DFT results

GaF3(01-12) slab with one more GaF3 unit, reaction GaI* + 2 F* → GaF2I(g) at the added Ga atom (originally bonded to 6 F), simulation cell with a 2.01 nm² cross-section parallel to the surface; RPBE//r2SCAN+rVV10 (remark: not checked against measurements); etch product desorption energy: 0.84 eV
CuCl(110), reaction Cu(CH3)* → Cu vacancy + Cu(CH3)(g) at a top Cu atom (originally bonded to 3 Cl), 1.60 nm² cell; ωB97M-V//r2SCAN+rVV10 (remark: not checked against measurements; the whole slab distorted, so it may not be the real surface); etch product desorption energy: 2.45 eV
ZnF2 (110) surface, reaction Zn(DME)* + 2 F* → Zn vacancy + ZnF2(DME)(g) (DME = 1,2-dimethoxyethane) at a top Zn atom (originally bonded to 5 F), simulation cell with a 1.65 nm² cross-section parallel to the surface; r2SCAN+rVV10 (remark: not checked against measurements); etch product desorption energy: 4.88 eV
β-ZrF4(100) slab, reaction Zr(OiPr)4* → Zr vacancy + Zr(OiPr)4(g) at a top Zr atom (originally bonded to 6 F), simulation cell with a 1.54 nm² cross-section parallel to the surface; r2SCAN+rVV10 (remark: not checked against measurements; a state may be metastable); etch product desorption energy: 4.26 eV
surface-fluorinated monoclinic ZrO2(-111) (F coverage: 18.0 atoms/nm²), reaction ZrBr4* → Zr vacancy + ZrBr4(g) at a top Zr atom (originally bonded to 6 F; already out on the surface, 6.4 Å from its lattice site), 1.33 nm² cell of a rebuilt version of the surface; r2SCAN+rVV10 (remark: not checked against measurements; a state may be metastable; the surface has many rebuilt forms, and lower ones may exist; the surface is metastable, as it has a lower form); etch product desorption energy: 2.22 eV
fluorinated (111) facet of bixbyite Y2O3 carrying 3.1 F per square nanometre, reaction YI3* → Y vacancy + YI3(g) at a top Y atom (originally bonded to 3 O and 3 F), simulation cell with a 1.94 nm² cross-section parallel to the surface; ωB97M-V//r2SCAN+rVV10 (remark: not checked against measurements; a state may be metastable); etch product desorption energy: 8.73 eV